formula; space group; method; remark; ΔH_f [eV atom⁻¹]
SnTiSrBaO6; F-43m; SevenNet-l3i5 (machine-learned potential); -; -2.7
ordered Ga0.2Al0.8As; Cm; GGA-PBE; doubtful: it includes the strain energy of another functional's geometry; -0.4
Al3Y2As2; C2/m; LDA; doubtful: it includes the strain energy of another functional's geometry; -0.7
AuAgLi2O2; Fmmm; GGA-PBEsol; -; -1.0